Computed values

NiRhAl2 (space group No. 123)
functional: r2SCAN
cell volume per atom: 12.5 Å³/atom

InAl2B3N6 (space group No. 38)
functional: PBE+D3(BJ)
ρ_calc: 3.797 g/cm3
mean nearest-neighbour (NN) spacing: 1.603 Å
a-axis length: 5.618 Å
b-axis lattice constant: 2.834 Å
c-axis length: 15.67 Å
⟨d⟩ from the In site to its 3 NNs: 1.930 Å

PtPdNi2 (space group No. 47)
functional: WC
density of states within about 0.2 eV of the Fermi energy: 1.544 states/eV per atom
mean magnitude of the group velocity on the Fermi surface: 2.466 10⁵ m/s
spin polarisation near the Fermi level: -63.69 %
maximum site-projected spin moment: 0.778 μ_B

MgO (space group Fm-3m), +0.75% uniaxial strain along [110]
functional: GW (G0W0 from PBE)
calculated E_g: 6.80 eV
experiment: unstrained MgO (magnesia, Fm-3m): band gap 7.8 eV